Au2InSn7 (P1) / DFT-HSE06 (remark: doubtful) / mixing energy relative to AuSn4 and AuIn4 in the Ccce structure: -6.363 meV/atom